DFT results

FeZn3Te4 (P-42m) was studied in DFT (r2SCAN), where its V/N equals 28.6 A^3/atom.